Calculated properties

crystal; functional; remark; reaction energy (each species adsorbed separately) [eV]
cleavage of CCCC* into 2 C2* on Si-terminated MoSi2(112) in its tetragonal phase; optB88-vdW//rev-vdW-DF2; not checked against measurements; 0.96